Computed values

Within r2SCAN+rVV10, C₈H₄N₄O₂Pb [C222₁, #20] is found to have an O 2p PDOS per atom integrated over occupied states of 4.7, an oxygen 2p band centre (filled states only, valence band top at zero) of -3.35 eV, a N 2p PDOS per atom integrated over occupied states of 3.3, a nitrogen 2p band centre (filled states only, valence band top at zero) of -3.43 eV, a H 1s PDOS per atom integrated over occupied states of 0.7 and a hydrogen 1s band centre (filled states only, valence band top at zero) of -5.38 eV.
Within r²SCAN, Bi1 Ge2 Li1 O6 [C2/c, #15] is found to have a Ge 4p PDOS per atom integrated over occupied states of 1.0, a germanium 4p band centre (filled states only, valence band top at zero) of -4.65 eV, an O 2p PDOS per atom integrated over occupied states of 5.1 and an oxygen 2p band centre (filled states only, valence band top at zero) of -2.93 eV.